Al2Y6O in Fm-3m by DFT-LDA -> D(E) averaged from about 0.2 eV below to about 0.2 eV above E_F 0.806 states/eV per atom
ordered SnZnTe0.75Se1.25 in Cmm2 by LDA+SOC (remark: doubtful) -> D(E) averaged from about 0.4 eV below to about 0.4 eV above E_F 0.138 states/eV per atom